DFT results

melt-quenched amorphous InGaZnO4 (quench rate 270 K/ps), In atom (bonded to 5 O; 3.58 Å from the defect) at an O vacancy holding one H (charge -1; as H on metal; the missing O was bonded to 2 In and 1 Ga; nearest metals In at 1.8 Å, Ga at 2.1 Å, In at 2.4 Å, In at 3.5 Å and Ga at 3.5 Å) by LAK on r2SCAN geometries (remark: such values missed their lab check, which had only other elements; a learned potential made the glass; it may ionize in a larger cell; metals trap two of the electrons, and in HSE06 such forms are almost never as stable as charge +1) -> ¹¹⁵In quadrupole coupling C_Q (eQV_zz/h) 209 MHz